Simulation summary

* Sc3Te4 (Pbam): HSE12s DOS near EF (about ±0.4 eV) 0.284 states/eV per atom
* Ag2CuSn (Pm): LDA (remark: doubtful) DOS near EF (about ±0.4 eV) 0.254 states/eV per atom
* CaPd2P2 (P2/m), neutral Ca vacancy, 30-atom cell: optB88-vdW DOS near EF (about ±0.4 eV) 0.396 states/eV per atom
* Cu2MnGaSe4 (I-42m), germanium atom occupying a gallium lattice site, 1 in 4: mBEEF DOS near EF (about ±0.4 eV) 0.343 states/eV per atom, electron spin polarization in an energy window around EF 60.63 %, net spin magnetisation per cell 17 μB, maximum local spin moment 4.242 μB
* Ga5AlSn (P4/mmm), lead atom occupying a tin lattice site, 1 in 4: r²SCAN DOS near EF (about ±0.4 eV) 0.356 states/eV per atom
* W2Mo2Ir3Pt (Pmm2): r2SCAN+rVV10 DOS near EF (about ±0.4 eV) 0.539 states/eV per atom
* W3S2 (I4/mmm): HISS DOS near EF (about ±0.4 eV) 0.591 states/eV per atom
* RuIr6Ga (P4/mmm), neutral interstitial boron, 32-atom cell: LDA DOS near EF (about ±0.4 eV) 0.695 states/eV per atom
* Rh3Bi2S2 (I2_13), selenium atom occupying a sulfur lattice site, 1 in 8: HSE06 (remark: doubtful: the cells may differ in a second way, such as a distortion that only some of them made, so their differences needn't come from the stated change) DOS near EF (about ±0.4 eV) 0.335 states/eV per atom
* Y3RhO7 (C222_1): r²SCAN DOS near EF (about ±0.4 eV) 0.217 states/eV per atom, electron spin polarization in an energy window around EF -81.56 %, maximum local spin moment 1.150 μB
* NbMo2ReS8 (Pmm2), fluorine atom occupying a sulfur lattice site (next to 1 Mo and 2 Nb), 1 in 16: GFN1-xTB (tight binding) (remark: doubtful: it relaxed to a cell whose proportions differ from the given one's by over 8%) DOS near EF (about ±0.4 eV) 0.469 states/eV per atom
* SrIrCoO6 (P312): optB88-vdW DOS near EF (about ±0.4 eV) 0.697 states/eV per atom
* La2Ag2Sn3 (P2_1/m): HISS DOS near EF (about ±0.4 eV) 0.230 states/eV per atom
* Ta2MoSe4Te2 (P3m1), Sb substituting for Te (site 2 of 2), 1 in 8: optB86b-vdW (remark: doubtful: the cells may differ in a second way, such as a distortion that only some of them made, so their differences needn't come from the stated change) DOS near EF (about ±0.4 eV) 0.604 states/eV per atom
* A15 V3Au (Pm-3n): HSE06 DOS near EF (about ±0.4 eV) 0.807 states/eV per atom
* 2H-niobium diselenide, neutral selenium vacancy, 24-atom cell: LDA DOS near EF (about ±0.4 eV) 0.564 states/eV per atom